{"compound": "Mn2P2S3Te3", "system": "sheet, +4% biaxial strain in its plane", "method": "GGA-PBEsol", "DOS within ~0.2 eV of EF [states/eV per atom]": 0.395, "electron spin polarization in an energy window around EF [%]": 62.35, "largest on-site spin moment [Bohr magnetons]": 3.854, "energy relative to the unstrained structure [meV atom⁻¹]": 22.83, "mean in-plane 2D stress (positive = tensile) [N/m]": 2.595}
{"compound": "delta-TiH2", "system": "under 1.5 GPa pressure", "method": "GGA-PBE", "DOS within ~0.2 eV of EF [states/eV per atom]": 0.578, "⟨vF⟩ [10⁵ m/s]": 1.909, "isotropically averaged Drude plasma energy [eV]": 2.880, "direction-averaged ρλ [10⁻¹⁶ Ω m²]": 10.87}
{"compound": "SnNbMoSe6", "space_group": "P3m1, trigonal", "system": "under 8 GPa pressure", "method": "DFT-LDA", "DOS within ~0.2 eV of EF [states/eV per atom]": 0.378}
{"compound": "HfV2N3", "space_group": "I4/mmm, tetragonal", "method": "GGA-PBE", "DOS within ~0.2 eV of EF [states/eV per atom]": 0.597}
{"compound": "Nb2W2Mo", "space_group": "Cm, monoclinic", "system": "+3% equibiaxial strain in (001)", "method": "TPSS", "DOS within ~0.2 eV of EF [states/eV per atom]": 0.546}
{"compound": "ordered Ta0.5Nb0.5C", "space_group": "R-3m, rhombohedral", "method": "GGA-PBE", "DOS within ~0.2 eV of EF [states/eV per atom]": 0.327, "⟨vF⟩ [10⁵ m/s]": 7.644}
{"compound": "HfZrTi2Si4", "space_group": "Pmmm, orthorhombic", "system": "under 20 GPa pressure", "method": "GGA-PBEsol", "DOS within ~0.2 eV of EF [states/eV per atom]": 0.493}
{"compound": "B2 MgSc", "system": "under uniaxial strain of -0.8% in the [110] direction", "method": "GGA-PBE", "DOS within ~0.2 eV of EF [states/eV per atom]": 1.238, "⟨vF⟩ [10⁵ m/s]": 3.163, "energy relative to the unstrained structure [meV atom⁻¹]": 0.317, "σ (uniaxial, tension positive) [GPa]": -0.544}